When LaCo2SiGe (space group I4mm) is calculated with PBEsol, the bulk modulus is 128 GPa.

When Bi4Se4IBr2Cl (space group Cm) is calculated with HSE06+D3(BJ), the bulk modulus is 24 GPa.

We ran PBEsol on cubic Ni6BSn2 (space group Fm-3m) and found that its bulk modulus is 189 GPa.

We ran PET-MAD-S 1.6 (machine-learned potential) on GaAl6As5Bi2 (space group R3m) and found that its bulk modulus is 59 GPa.

We ran PET-MAD-S 1.6+D3(BJ) (machine-learned potential) on trigonal In3GaAl2As6 (space group P3m1) and found that its bulk modulus is 63 GPa.

We ran PBEsol on orthorhombic Cd6STe5 (space group C222) and found that its bulk modulus is 44 GPa.

When tetragonal SrAuSi (space group I-4m2) is calculated with PBEsol, the bulk modulus is 68 GPa.

When trigonal CdHgSeTe (space group P3m1) is calculated with Stillinger-Weber (force field), the bulk modulus is 47 GPa.